First-principles data

CaSiCl6 [Fm-3m] was studied in GLLB-SC, where its me* equals 0.54 m₀. La₃Au₃Sb₄ [I4̄3d, no. 220] was studied in LMBJ (remark: doubtful), where its me* equals 0.40 m₀. Ga4B3P7 [R3] was studied in r2SCAN meta-GGA, where its me* equals 0.32 m₀. PbCd₃SeTe₃ [Pmm2, no. 25] (+1% biaxial strain in (001), no Poisson relaxation) was studied in DFT (PBEsol), where its me* equals 0.25 m₀. Within MS-B86bl, MgHgZnTe₃ [Imm2, no. 44] (strained +1.8% in shear between [010] and [001]) is found to have a me* of 0.08 m₀. Within r2SCAN meta-GGA, ScGe3O6H3 [R3m] (at 6 GPa) is found to have a me* of 0.70 m₀. ordered Mo₀.₅W₀.₅S₁.₇₅Te₀.₂₅ [P3m1, no. 156] (+0.8% [112̄0] uniaxial strain) was studied in HSE06+D3, where its me* equals 0.38 m₀. C₄H₈N₂O₂Se [P1̄, no. 2] (+1.5% [010] uniaxial strain) was studied in DFT-LDA (remark: doubtful), where its me* equals 3.52 m₀. Within r2SCAN meta-GGA, CdMnTe₂ [Cm, no. 8] (biaxial ε∥ = +1%, (001) plane) is found to have a me* of 0.17 m₀. Within HSE06 hybrid DFT, CsNaOsO₄ [I4̄, no. 82] is found to have a me* of 4.38 m₀. Within LDA (VWN), Cd2Pb3S3Se2 [Imm2] is found to have a me* of 0.72 m₀. Ba2SOCl2 [C2] (on the lattice of Ca2SOCl2) was studied in DFT-LDA, where its me* equals 0.66 m₀. Within r2SCAN meta-GGA, HfH₂Se₂ [C2/m, no. 12] (remark: doubtful) is found to have a me* of 0.50 m₀. Rb₂SrZn₂S₄ [C2/m, no. 12] was studied in TASK, where its me* equals 0.57 m₀. Within DFT (PBEsol), Pb₃ZrHf₂O₉ [Cm, no. 8] (remark: doubtful) is found to have a me* of 0.34 m₀. Within rVV10, C₁₄H₄S₁₂ [P1̄, no. 2] (biaxial ε∥ = +2.4%, (010) plane) (remark: doubtful) is found to have a me* of 2.63 m₀. K5BiO5 [C2/m] was studied in r2SCAN meta-GGA, where its me* equals 0.54 m₀. S [C2/c, no. 15] (strained +4.5% in shear between [010] and [001]) was studied in HSE06+D3, where its me* equals 0.53 m₀. Ga4Se3S [Cm] (+0.75% shear strain between [010] and [100]) was studied in SCAN (remark: doubtful), where its me* equals 0.39 m₀. Within DFT (PBEsol), Mn₂GeSe₄ [I4̄2m, no. 121] (-2.4% [001] uniaxial strain) is found to have a me* of 0.87 m₀. Within DFT-LDA, Ba₅As₂OSe [P4/mmm, no. 123] is found to have a me* of 0.30 m₀. Within AM05, rutile SnO₂ [P4₂/mnm, no. 136] is found to have a me* of 0.18 m₀. In experiments on it, the electron mass is 0.3 m_e (density-of-states). C₂H₆Zn [P2₁/c, no. 14] (under an applied pressure of 2 GPa) was studied in r2SCAN+D3(BJ), where its me* equals 0.94 m₀. Within r2SCAN meta-GGA, SnHgZn₂S₄ [I4̄2m, no. 121] (remark: doubtful) is found to have a me* of 0.65 m₀. Within HSE06+D3(BJ), C₉H₉ClO₃ [P2₁, no. 4] (remark: doubtful) is found to have a me* of 7.41 m₀. Ba₂CrNbO₆ [Fm3̄m, no. 225] was studied in TASK (remark: not the ground state; doubtful), where its me* equals 0.48 m₀. Within r2SCAN meta-GGA, SrGa₂Te₄ [Cccm, no. 66] is found to have a me* of 0.25 m₀. CaF₂ [P4₂/mnm, no. 136] was studied in MS-B86bl, where its me* equals 0.62 m₀. Within r2SCAN+D3(BJ)-ATM, K₃Tl₂AuO₂Te [P4̄m2, no. 115] is found to have a me* of 0.59 m₀. LaBr3 [R-3] (on the lattice of YBr3) was studied in rVV10, where its me* equals 1.81 m₀. C₂H₆S₂ [P2₁2₁2₁, no. 19] (strained +3% in shear between [100] and [010]) was studied in PBEsol+D3, where its me* equals 1.41 m₀. Within HSE06 hybrid DFT, MgNb₂O₆ [P3̄1m, no. 162] (cell parameters taken from MgV₂O₆) is found to have a me* of 1.29 m₀.